Computed values

Compound	Space group	Case	Method	Remark	Substitution energy [eV]
monoclinic Cd2Hg4Se3Te3	#8	substitutional In impurity at the Hg site (In_Hg) (next to 2 Se and 2 Te), 1 in every 12 substituted	DFT (LDA)	doubtful: it includes the strain energy of another functional's geometry	-0.20
orthorhombic BaHOI	#62	substitutional Ca impurity at the Ba site (Ca_Ba), 1 in every 8 substituted	DFT-r2SCAN	-	0.43
V2Si2O7	C2/m	In substituting for Si, 1 in 6	DFT-HSE06	doubtful: the cell isn't fully relaxed	5.65
TaWMo4Al2	R-3m	Hf substituting for Ta, 1 in 4	MACE-MPA-0 (machine-learned potential)	-	0.35
rhombohedral Hf2Zr2VN5	#166	substitutional B impurity at the N site (B_N) (next to 3 Hf and 3 Zr), 1 in every 20 substituted	DFT-r2SCAN	doubtful	0.97
orthorhombic CuGeO3	Pmma	Sn substituting for Cu, 1 in 6	rVV10	not the ground state	-1.02
trigonal Sr3ScTa2O9	#164	substitutional Ba impurity at the Sr site (Ba_Sr) (site 2 of 2), 1 in every 6 substituted	N12	doubtful: it includes the strain energy of another functional's geometry	-0.17
tetragonal PtIn6	#123	substitutional Pd impurity at the Pt site (Pd_Pt), 1 in every 4 substituted	MACE-MPA-0 (machine-learned potential)	-	0.14